Computed values

Task: estimate the HSE result for an O atom (bonded to 3 Hf at 2.03 to 2.16 Å; 2.5 Å from the defect's centre; 3.4 Å into the amorphous HfO2 from the SiO2/HfO2 interface nearest the channel's upper face) at an O vacancy (charge 0; 2.7 Å into the amorphous HfO2 from the SiO2/HfO2 interface nearest the channel's upper face) in a stack of HfO2/SiO2 (IL)/Si(001) (remark: one small model of the interface).
Answer: ground-state IAO charge of O -0.73 e

Task: estimate the HSE06 on HSE06+D3(BJ) geometries result for an O atom (bonded to 2 Hf at 1.97 to 1.98 Å with an angle of 106°; 3.4 Å from the defect's centre; 1.9 Å into the amorphous HfO2 from the interface) at an O vacancy with added F (charge +1; 0.5 Å into the amorphous HfO2 from the interface) in a stack of a-HfO2/1L-WSe2 heterostructure (remark: one small model of the interface; includes a wider rearrangement of the stack; atoms move off their sites).
Answer: ground-state IAO charge of O -0.74 e

Task: estimate the HSE result for an O atom (bonded to 1 H at 0.97 Å and 2 In at 2.15 to 2.22 Å; bonded to the added H; 6.9 Å into the amorphous InGaZnO4 from the interface) at W on Ga's site with added H (charge +4; 6.7 Å into the amorphous InGaZnO4 from the interface) in a stack of amorphous Al2O3 on an amorphous InGaZnO4 substrate (remark: one small model of the interface; includes a wider rearrangement of the stack).
Answer: ground-state IAO charge of O -0.80 e

Task: estimate the HSE result for an O atom (bonded to 1 Si at 1.60 Å and 1 Ga at 1.84 Å with an angle of 129°; 2.9 Å from the defect's centre; 1.0 Å into the amorphous SiO2 from the interface) at an N vacancy (charge -1; 0.6 Å into the GaN from the interface) in a stack of SiO2/GaN(1-100) (remark: one small model of the interface).
Answer: ground-state IAO charge of O -0.86 e

Q: What does HSE give for an O atom (bonded to 1 Mg at 2.10 Å and 3 In at 2.10 to 2.23 Å; bonded to the added Mg; 2.4 Å into the bixbyite In2O3 from the interface) at Mg on In's site with added H (charge 0; 3.8 Å into the bixbyite In2O3 from the interface) in a stack of a-Al2O3/bixbyite In2O3(001) (remark: one small model of the interface)?
A: The ground-state IAO charge of O is -0.94 e.

Task: estimate the HSE result for an O atom (bonded to 2 Ga at 1.81 to 1.85 Å and 2 Zn at 2.18 to 2.27 Å; 3.3 Å from the defect's centre; 3.5 Å into the amorphous InGaZnO4 from the interface) at an O vacancy with added Cl (charge +1; 2.5 Å into the amorphous InGaZnO4 from the interface) in a stack of amorphous SiO2 on an amorphous InGaZnO4 substrate (remark: one small model of the interface; includes a wider rearrangement of the stack).
Answer: ground-state IAO charge of O -0.92 e

Task: estimate the HSE result for an O atom (bonded to 4 Hf at 2.00 to 2.37 Å; 2.2 Å from the defect's centre; 2.2 Å into the amorphous HfO2 from the interface) at an O vacancy (charge 0; 0.5 Å into the amorphous HfO2 from the interface) in a stack of amorphous HfO2 on amorphous Al2O3 (remark: one small model of the interface).
Answer: ground-state IAO charge of O -0.72 e

Q: What does HSE give for an O atom (bonded to 1 B at 1.36 Å and 1 Si at 1.62 Å with an angle of 130°; bonded to the added B; 5.2 Å into the amorphous SiO2 from the interface) at a Si dangling bond (backed by three O) with B in place of the Si (charge 0; 4.1 Å into the amorphous SiO2 from the interface) in a stack of SiO2 on Si(110) (remark: one small model of the interface)?
A: The ground-state IAO charge of O is -0.71 e.